Within r²SCAN, orthorhombic LaIn (Cmcm) (remark: without LO-TO splitting) is found to have a highest Γ-point phonon frequency of 144 cm⁻¹.

GaAl2BN4 (I-4) (at 3 GPa) was studied in PET-OMat-S (machine-learned potential), where its volume equals 9.5 Å^3/atom.

hexagonal F (fluorine) (P6₃/m) (at 1 GPa) was studied in GW (G0W0@PBEsol), where its calculated lowest direct band-gap energy E_dir equals 10.66 eV.

Within r²SCAN+D3(BJ)-ATM, monoclinic KLiTl₂O₂ (Cm) is found to have a calculated lowest direct band-gap energy E_dir of 2.146 eV.

Na2SiSeO6 (R3) (+2.25% biaxial strain in the (11-20) plane) was studied in PBEsol, where its calculated band gap equals 2.66 eV.

tetragonal BaAg₂InSn (I4̄m2) was studied in PET-MAD-S 1.6 (machine-learned potential), where its lowest zone-center optical phonon frequency (negative if imaginary) equals 33.13 cm⁻¹.

cubic SnAgGe (F4̄3m) was studied in r²SCAN (remark: without LO-TO splitting), where its highest Γ-point phonon frequency equals 133 cm⁻¹.

Within LDA, stannite CZGS (remark: doubtful: it includes the strain energy of another functional's geometry) is found to have a formation energy from the elements of -0.56 eV atom⁻¹.